Simulation summary

r2SCAN run on amorphous InGaZnO_x (In/Ga/Zn molar ratio 2/3/1), O atom (bonded to 3 In and 1 Zn; 3.33 Å from the defect) at an O vacancy (charge 0; the missing O was bonded to 3 In; nearest metals In at 1.4 Å, In at 2.1 Å, In at 2.2 Å, Ga at 3.1 Å and Zn at 3.3 Å) (remark: not checked against measurements; a learned potential made the glass; with the core hole its sign may differ) finished: initial-state contribution to the O 1s binding energy shift from the average over O atoms in the defect-free film = 0.11 eV, defect-induced initial-state shift in the O 1s binding energy of the same atom = 0.05 eV
r2SCAN run on InP (No. 216), F interstitial at the P-core 90° Shockley partial dislocation, Burgers vector 1/6⟨112⟩, line along ⟨110⟩, glide plane (111), core structure: glide set, with the double-period reconstruction, one defect per 16.7 Å of line finished: nearest-neighbour distance of F in the bulk, charge state -1 = 2.41 Å, Löwdin partial charge of F in the bulk for the -1 charge state = -0.54 e
r2SCAN + a Boltzmann size-effect model run on Ta3B4 (No. 71), (110) surface orientation, [1-10] transport direction, no grain boundaries, purely diffuse surface scattering (remark: not checked against measurements; its bulk resistivity comes from a calculation that missed its lab check) finished: resistivity of a 5 nm wide square wire at 295 K = 24.2 μΩ·cm, resistivity of a 10 nm wide square wire at 295 K = 16.6 μΩ·cm, resistivity of a 20 nm wide square wire at 295 K = 12.6 μΩ·cm
r2SCAN+rVV10 run on bilayer of BiTeI (Te-Bi-I from the bottom) in AbC AcB stacking, stacking notation starts at the bottom, capitals mark anions finished: distance from the top atomic plane of the lower layer to the bottom atomic plane of the upper layer = 3.338 Å, frequency of the shearing vibration between rigid layers = 10.7 cm⁻¹, interlayer breathing mode of rigid layers = 21.0 cm⁻¹
r2SCAN+rVV10 on rev-vdW-DF2 geometries run on bare Ni(111), ordered monolayer of the sulfonic acid C8H18O3S (R-SO3H → RSO3* + ½ H2, R = octyl), 4.81 molecules per nm², 1 per cell (remark: not checked against measurements; uncertain by about 0.2 μB) finished: adsorption-induced change in the spin magnetic moment of the ferromagnetic slab = 0.1 μB per molecule
ωB97X-D3(BJ) run on the reactant complex of the gas-phase abstraction Rh(EtCp)(cod) + H → Rh(cyclo[CH2CH2CHCHCH2CHCHCH])(EtCp) + H2, doublet; cod: 1,5-cyclooctadiene finished: entropy relative to the separated reactants at 298 K and 1 bar = -64.0 J/(mol K), net charge of the first reactant fragment from Hirshfeld population analysis = -0.02 e, net spin population on the first reactant fragment = 0.03
PBEsol run on Ge(100)-2×1 saturated with one OH and one H per dimer (OH groups aligned on one side of the row), band of the Ge-O stretch of OH bonded to Ge (3 modes per cell) at the reacting site after the step O-H* + SiMe3(NMe2) → O-SiMe3* + HNMe2, cell covering 1.3 square nanometres (remark: the product may have lower forms) finished: intensity-weighted band center in the harmonic approximation = 631 cm⁻¹
LDA on r2SCAN+rVV10 geometries run on shorted metal-ferroelectric-metal structure of Pca2_1 ZrO2(111) with Ru(0001) as top and bottom electrodes, 6 cation planes thick, hcp Ru strained to fit the film, abrupt single-domain model, polarization counted from cubic fluorite, with 1/2 H added for each outermost cation at its top interface, polarized toward the top interface (remark: not checked against measurements) finished: out-of-plane internal field E_int in the film (positive if parallel to the polarization) = 0.5 MV/cm
PBEsol run on Ir (No. 225), atomic nitrogen adsorbed on the (111) surface, stepped (332) slab, no reconstruction, step type: B (close-packed, triangular microfacet), terrace width: 12.5 Å, coverage: 1 N per 8.1 Å of step, site: step, bonded neighbors: 2 edge Ir (remark: converged only to about 0.04 eV) finished: work function minus that of the bare surface = 0.22 eV
r2SCAN run on Nb4N3 (No. 139), Sc impurity, element-rich limits at μi = μi(pure element) or where a vacancy formation energy reaches zero, other compounds neglected (remark: this method missed its lab check) finished: Q (V_Nb mechanism, equilibrium, Nb-rich, from the most stable site) = 5.31 eV, N-rich equilibrium activation enthalpy of diffusion via V_Nb, with its most stable site as the zero of energy = 3.68 eV
rev-vdW-DF2//r2SCAN+rVV10 run on amorphous Si3N4 with 4.3 NH2 and 4.3 NH per nm², reaction N-H* + InMe3 → N-InMe2* + CH4 (first ligand exchange), calculated in a cell of 1.16 square nanometers (remark: not checked against measurements; its edge-sharing tetrahedra may be unusually reactive; one patch of a glass that a learned potential made) finished: final-state energy with the by-product desorbed, referenced to the isolated reactants = -1.42 eV, E(adsorbed products before desorption) − E(separated reactants) = -1.61 eV, ΔE for desorption of the volatile product = 0.19 eV
r2SCAN run on amorphous In-Ga mixed oxide with a molar In-to-Ga ratio of 2:1, Ga atom (bonded to 5 O at 1.85 to 2.07 Å), defect-free, melt-quenched sample 5 (remark: such values missed their lab check; a learned potential made the glass) finished: C_Q(⁷¹Ga) = 13.5 MHz, η (EFG) = 0.44
r2SCAN+rVV10 with HSE06 band edges + a hydrogenic model with r2SCAN's band mass run on BiSbTe3 (No. 10), point defect As_Te, ordered alloy, 2n site, 1 Sb + 2 Bi nearest neighbours at a mean 3.04 Å (remark: an unsure finite-size correction; spin-orbit coupling matters here, and is left out; this method missed its lab check) finished: (0/-1) thermodynamic transition level above the valence band edge = 0.00 eV, (0/-1) thermodynamic transition level below the conduction band edge = 0.60 eV
r2SCAN+rVV10 run on polar o-Hf0.5Zr0.5O2 co-doped on the cation sublattice with Al (9.38%) and V (9.38%), at zero stress, single quasirandom Hf13Zr13Al3V3O64 supercell without domain walls, tensor axes: 1 long axis, 3 along P (P = 0 in fluorite) finished: clamped-ion elastic stiffness constant c33 = 446 GPa
r2SCAN-D4/SMD//B3LYP-D4 with no outer waters run on complexation of aqueous [TeO(OH)2(H2O)] by H2O2 to form [Te(HO2)(OH)3] with loss of H2O, ligand, in any protonation state: peroxide (remark: not checked against measurements, and ωB97M-V/SMD's mean absolute error on binding constants is 9.3 log units) finished: decadic logarithm of Keq at 25 °C = 1.2
HSE06 run on ferroelectric LiTaO3, point defect Pt_Ta (remark: a further charge may be stable; the carriers may be the host's own; a charge may not be stable) finished: maximum stable charge state = 3 e
r2SCAN+rVV10 run on initially clean Pd(100) after adsorption of 19.8 Cl atoms per nm², simulation cell with a 1.21 nm² cross-section parallel to the surface (remark: a rebuilt layer, which a real surface needn't reach; from a provisional projection; its electronic state is in doubt; r2SCAN+rVV10's magnetism here may be an artefact) finished: pre-modification mean ICOHP of intact back bonds to Pd for lifted surface Pd coordinated by 4 added Cl = -1.06 eV, mean ICOHP of unbroken backbonds to Pd after surface modification (lifted surface Pd bound to 4 of the added Cl atoms) = -0.09 eV
RPBE on r2SCAN+rVV10 geometries run on a shorted capacitor of polar (Pca21) Hf0.5Zr0.5O2 (001) between N-ended TiN(111) electrodes, 8 cation planes thick, ordered alloy, rock-salt TiN strained to fit the film, abrupt single-domain model, polarization counted from cubic fluorite, with 1/2 O removed for each outermost cation at its top interface, at the bottom electrode (remark: the same calculation in r2SCAN+rVV10 missed its lab check; an electrode reconstructed; includes any change in the interface's bonding) finished: ΔΦB for electrons (P away from electrode − P toward electrode) = -1.72 eV
DD-PBE0 on HSE06 geometries run on diamond cubic Si (No. 227), V_Si-Li_i pair, charge +1, spin 1, about C3v symmetry, nucleus: Si with 4 Si at 2.35 to 2.36 Å, 3.69 Å from the atom with the most spin, mean of 6 alike finished: ∫(ρ↑ − ρ↓) dV over the atom's Voronoi cell = 0.032 electrons
r2SCAN + transition-state theory run on H interstitial in an amorphous In-Ge mixed oxide (In:Ge = 5:1 by moles of metal), 155-atom cell, configuration 6 (remark: a learned potential made the glass; the activation energy is too high, to judge by measurements on In-Ga-Zn oxides) finished: log10 of the defect diffusivity in cm²/s, charge +1, 100 °C = -16.4, log10 of the defect diffusivity in cm²/s, charge +1, 200 °C = -13.6, log10 of the defect diffusivity in cm²/s, charge +1, 300 °C = -11.8, log10 of the defect diffusivity in cm²/s, charge +1, 400 °C = -10.5
r2SCAN run on C-type Sc2O3, point defect N_O, net magnetization 1 μB (q = +2), 0 μB (q = +1) (remark: this method missed its lab check) finished: (+2/+1) thermodynamic transition level above the valence band edge = 1.08 eV, (+2/+1) thermodynamic transition level below the conduction band edge = 3.35 eV
PBEsol on rescaled r2SCAN geometries run on W (Pm-3n), interstitial iodine atom, under 1 bar of I2, if no compound forms (remark: not checked against measurements; the small cell strains the interstitial, raising its energy) finished: log₁₀ ceq (dissolved I atoms per host atom, T = 100 °C) = -155.5, log₁₀ ceq (dissolved I atoms per host atom, T = 400 °C) = -88.4, log₁₀ ceq (dissolved I atoms per host atom, T = 800 °C) = -57.2
harmonic transition-state theory on optB88-vdW//rev-vdW-DF2 run on reaction SiH2Cl2* → SiH2Cl* + Cl* on Si-terminated PtSi(011) (axes b < a < c) precovered with 6.3 Cl per nm², 1.58 nm² of surface per periodic cell (remark: the same calculation in rev-vdW-DF2 missed its lab check on clean surfaces' barriers; the surface itself rearranges; the barrier may be too high, as the path starts above the reactants' lowest state; the layer rearranges into a higher form than its reference, and a lower one may exist) finished: lg(k_fwd/s⁻¹) at 200 °C = -12.6, lg(k_fwd/s⁻¹) at 300 °C = -8.4, lg(k_fwd/s⁻¹) at 400 °C = -5.4
rev-vdW-DF2//r2SCAN+rVV10 run on SrTiO3(001) (tetragonal, SrO-terminated), bare before adsorption of 7.4 HF per nm², removal of one surface atom as TiF4(g), simulation cell with a 1.21 nm² cross-section parallel to the surface (remark: not checked against measurements; a rebuilt layer, which a real surface needn't reach; an upper bound) finished: E_rem, lowest value among the sites found, any ligands sourced from the surface = 5.22 eV
scalar-relativistic r2SCAN run on pair of neutral Re and Tl atoms in vacuum, energetically most favorable electronic state identified finished: ε_HOMO(R = 0.45 Å) = -3.60 eV, ε_HOMO(R = 0.5 Å) = -4.69 eV, ε_HOMO(R = 0.6 Å) = -4.87 eV, ε_HOMO(R = 0.7 Å) = -5.51 eV, ε_HOMO(R = 0.8 Å) = -5.23 eV, ε_HOMO(R = 0.9 Å) = -5.00 eV
harmonic transition-state theory on RPBE//rev-vdW-DF2 run on reaction MoH(Cp)* → MoH* + (Cp)* on Mo/Si-terminated tetragonal MoSi2(110) (remark: the saddle has no imaginary mode on a rigid slab) finished: lg(k_fwd/s⁻¹) at 200 °C = -16.7, lg(k_fwd/s⁻¹) at 300 °C = -11.4, lg(k_fwd/s⁻¹) at 400 °C = -7.6, base-10 logarithm of the per-site reverse rate constant in s⁻¹ at 300 °C and unit coverages = 11.3
HSE06 on r2SCAN geometries run on amorphous Ga-Zn oxide (Ga:Zn = 1:1), Zn atom (bonded to 6 O; to 5 O without the defect; 2.46 Å from the defect) at interstitial H (charge -1; as a hydroxyl; nearest metals Zn at 2.2 Å, Zn at 2.5 Å, Ga at 2.7 Å, Ga at 2.8 Å and Ga at 3.0 Å) (remark: such values missed their lab check; a learned potential made the glass; metals trap two of the electrons) finished: C_Q (e²qQ/h) of ⁶⁷Zn = 23.5 MHz
LAK with a full core hole on r2SCAN geometries run on amorphous InGaZnO_x (In/Ga/Zn molar ratio 1/3/6), O atom (neighbours Zn at 1.92 Å (which has 4 O), Zn at 1.97 Å (4 O), Ga at 2.03 Å (5 O), In at 2.23 Å (6 O)), melt-quench model no. 5, without defects, 1 eV smearing, energy calibration from the experimental ZnO peak position (remark: not checked against measurements; a learned potential made the glass) finished: cross section at the 1st of 3 maxima in the O K-edge NEXAFS spectrum = 1.14 Mb, σ_peak (O K-edge, 2nd of 3 peaks) = 0.67 Mb, absolute height of the 3rd of 3 oxygen K-edge absorption peaks = 0.50 Mb
r2SCAN run on amorphous InGaZnO_x (In/Ga/Zn molar ratio 1/3/2), O atom (bonded to 1 In, 1 Ga and 1 Zn; 3.26 Å from the defect) at interstitial H (charge +1; as a hydroxyl; nearest metals Ga at 2.3 Å, Zn at 2.4 Å, Zn at 2.5 Å, Zn at 2.7 Å and Ga at 2.9 Å) (remark: such values missed their lab check; a learned potential made the glass; includes a lasting rearrangement of the glass) finished: ¹⁷O quadrupolar coupling constant C_Q = 6.40 MHz, η (EFG) = 0.45
rev-vdW-DF2 run on SiH3Cl adsorbed on Si-terminated tetragonal WSi2(112) precovered with 12.1 F per nm², 1.24 nm² cell (remark: the surface itself rearranges; an adsorbed state may be short-lived; the layer has a lower arrangement that the search missed; the search may have missed a lower arrangement of the layer; may include a further rebuilding of the surface) finished: longest Si–H bond in the adsorbed species = 1.49 Å, d(Si–Cl) in the adsorbate = 2.08 Å
r2SCAN+rVV10//rev-vdW-DF2 run on CH3/acac-covered RuAl(100) (Al-terminated, 2.5 acac/nm²), 1.61 nm² cell, acac: acetylacetonate (remark: the same calculation in rev-vdW-DF2 missed its lab check on clean surfaces; the clean surface's cell may differ in width) finished: shift in adsorption energy vs. the clean surface (positive if weaker) = 0.01 eV
HSE06 run on cubic GaP, Cd_Ga-Mg_Ga pair, charge -1, spin 1/2, about Cs symmetry, nucleus: P with 2 Ga at 2.30 to 2.31 Å, 1 Mg at 2.49 Å and 1 Cd at 2.52 Å, with the most spin finished: ∫(ρ↑ − ρ↓) dV over the atom's Voronoi cell = 0.347 electrons, spin-up minus spin-down s occupation in the atom's PAW sphere = 0.007 electrons, Np↑ − Np↓ in the atom's PAW sphere = 0.200 electrons